First-principles data

GaS (space group R-3m), Be substituting for S, 1 in 14
functional: PET-MAD-S 1.6+D3(BJ) (machine-learned potential)
ΔE_sub: 4.8 eV

Ba2Au (space group I4/mmm), Ca substituting for Ba, 1 in 18
functional: HSE06
ΔE_sub: 0.1 eV

AgZn7Ga4 (space group P-3m1), Ag-site Li (Li_Ag), 1 of 4 replaced
functional: r2SCAN
ΔE_sub: -0.4 eV

Zr3Ti3NiSb2 (space group P31m), Ti-site vanadium, 1 of 9 replaced
functional: HSE06
ΔE_sub: 0.6 eV

Hf2ZrSnSe8 (space group P3m1), Bi substituting for Sn, 1 in 4
functional: r2SCAN+D3(BJ)
ΔE_sub: 1.1 eV

B4P2AsSb (space group P-4m2), As-site Te (Te_As), 1 of 8 replaced
functional: r2SCAN
remark: doubtful
ΔE_sub: 2.6 eV

Cu2InSeS2 (space group Cc), As substituting for Se, 1 in 6
functional: BEEF-vdW
remark: doubtful: it includes the strain energy of another functional's geometry
ΔE_sub: 1.0 eV

K3Ni2F7 (space group I4/mmm), Cs substituting for K (9-fold site), 1 in 6
functional: r2SCAN+rVV10
remark: not the ground state
ΔE_sub: 0.4 eV

MnCo2Ge (space group Fm-3m), In substituting for Ge, 1 in 8
functional: r2SCAN+rVV10
ΔE_sub: 1.4 eV

ordered In0.5Ga0.25Al0.25As (space group R3m), Al-site Si (Si_Al), 1 of 4 replaced
functional: r2SCAN
remark: doubtful
ΔE_sub: 1.9 eV

In3Ga2AlN6 (space group P2), C substituting for N (next to 2 Ga and 2 In), 1 in 12
functional: r2SCAN
ΔE_sub: 3.4 eV

3R β-CuCNS (space group R3m), S-site Sb (Sb_S), 1 of 8 replaced
functional: HSE06
ΔE_sub: 2.1 eV

V6Cr5Al (space group C2/m), vanadium-site Ti (Ti_V) (next to 1 Al, 7 Cr and 6 V), 1 of 12 replaced
functional: r2SCAN-L
remark: doubtful: it includes the strain energy of another functional's geometry
ΔE_sub: 0.3 eV

beta-Al2TiO5 (space group Cmcm), Ti-site Zn (Zn_Ti), 1 of 6 replaced
functional: SevenNet-0+D3(BJ) (machine-learned potential)
ΔE_sub: 7.8 eV

Mg2Sc3Hf (space group P4/mmm), Mg-site Cu (Cu_Mg), 1 of 8 replaced
functional: MACE-MPA-0 (machine-learned potential)
ΔE_sub: 0.0 eV

YCo3O6 (space group C2/m), Co-site Mn (Mn_Co) (site 1 of 2), 1 of 9 replaced
functional: r2SCAN
ΔE_sub: -1.3 eV

ordered Sr0.125Ca0.875 (space group Fm-3m), Sr-site Ba (Ba_Sr), 1 of 4 replaced
functional: HSE06
ΔE_sub: 0.1 eV

VTe2 (space group P-3m1), Ti substituting for V, 1 in 9
functional: rev-vdW-DF2
ΔE_sub: -1.3 eV

LaYPd4Al2 (space group P-6m2), Al-site Zn (Zn_Al), 1 of 8 replaced
functional: r2SCAN
ΔE_sub: 0.6 eV

Zr2PtAu3 (space group P4mm), Zr-site Hf (Hf_Zr) (next to 6 Au and 4 Pt), 1 of 8 replaced
functional: r2SCAN
ΔE_sub: 0.0 eV

Ir3RhAl4 (space group I4/mmm), Al-site Pb (Pb_Al), 1 of 16 replaced
functional: HSE06
ΔE_sub: 4.9 eV

HfCo4As2 (space group P42/mnm), Si substituting for As, 1 in 8
functional: r2SCAN
ΔE_sub: -0.5 eV

TaVMo6 (space group P4/mmm), Ta-site Sc (Sc_Ta), 1 of 4 replaced
functional: r2SCAN
ΔE_sub: 1.0 eV

SrRh6As4 (space group P-6m2), Bi substituting for As (9-fold site), 1 in 12
functional: HSE06
ΔE_sub: 1.9 eV